Calculated properties

DD-PBE0 on HSE06 geometries gives the vacancy-carbon pair (VAs–CAs) in zinc-blende gallium arsenide (charge +1, spin 1/2, about Cs symmetry, nucleus: As with 4 Ga at 2.44 to 2.47 Å, 2.44 Å from the atom with the most spin) (remark: this charge is never the stable one) a quadrupole coupling constant e²qQ/h of ⁷⁵As of 28.6 MHz and a N↑ − N↓ in the atom's Voronoi cell of 0.042 electrons.